First-principles data

According to RPBE ΔSCF on r2SCAN+rVV10 geometries, a surface Ta atom (bonded to 3 N and H, and to C of the adsorbate; level with the adsorbate-free surface's top heavy atom; one of 2 alike) beside reacted SiMe3Cl (split into C2H6Si (on Ta), CH3 (on Ta) and Cl (on Ta)) on bare θ-TaN(0001), ending in Ta (surface concentration Γ = 1.12 nm⁻²) (remark: its lab check passed, but had no case like this; the surface is metastable, as it has a lower form; its calibration, in a metal, may not carry over; other products may be lower) has a core-level Ta 4f7/2 binding energy (from the Fermi level, calibrated to one measured line) of 22.64 eV.

At the HSE06 ΔSCF on r2SCAN+rVV10 geometries level, a Ta atom (bonded to 5 F, and to 3 O of the surface) of intact adsorbed TaF5 on bare α-Al2O3 (0001) substrate (surface concentration Γ = 0.73 nm⁻²) (remark: its lab check passed, but had no case like this; its calibration, in a metal, may not carry over; less sure, as electrons probably drifted into a level that the hole pulls down; less sure for a transition metal in a compound) shows a core-level Ta 4f7/2 binding energy (from the vacuum level of the adsorbate-free surface, calibrated to one measured line) of 33.48 eV.